Computed values

tetragonal Zn3FeSc4 in P4/mmm, No. 123, (110)-oriented surface, 9.1 Å thin film / DFT (r2SCAN) / density of states within about 0.2 eV of the Fermi level: 0.811 states/eV per atom / spin polarisation near the Fermi level: -25.09 % / largest spin moment on one atom: 2.826 μB